Calculated properties

* Ta₂NiF₁₂ (P1̄): r2SCAN (remark: doubtful: it includes the strain energy of another functional's geometry) energy of formation -3.3 eV per atom
* SrBaSi (110) surface (F4̄3m), film thickness 13.6 Å: PBEsol (remark: doubtful) work function 2.6 eV